B2 NiAl(110) surface, 8.1 Å thick film by DFT-PBE (remark: doubtful: it includes the strain energy of another functional's geometry) => surface energy 1.54 J/m2
rhombohedral MoSeTe in No. 160, 2D sheet, 3-layer-thick film by HSE06@PBE (remark: doubtful) => electron affinity 3.11 eV